Computed values

Task: estimate the r2SCAN result for Fe7Ge (I4/mmm).
Answer: enthalpy of formation 0.01 eV per atom

Q: What does r2SCAN give for PbZrSiO5 (C2/c)?
A: The enthalpy of formation is -2.85 eV per atom.

Q: What does r2SCAN give for Ag3Zn2In2 (P-1, No. 2)?
A: The enthalpy of formation is 0.04 eV per atom.

Q: What does r2SCAN+rVV10 give for Rb2B2Se7 (C2/c)?
A: The enthalpy of formation is -0.62 eV per atom.

Task: estimate the r2SCAN+U result for BeCr2PaO6 (P1, No. 1).
Answer: enthalpy of formation -2.70 eV per atom

Task: estimate the r2SCAN result for CoNi3Pd4 (C2/m, No. 12).
Answer: enthalpy of formation 0.03 eV per atom

Task: estimate the r2SCAN+rVV10 result for Ba2MgPuS5 (Cmc21, No. 36).
Answer: enthalpy of formation -2.08 eV per atom

Q: What does r2SCAN+rVV10 give for Cs2NpBr2Cl4 (I4/mmm, No. 139)?
A: The enthalpy of formation is -2.24 eV per atom.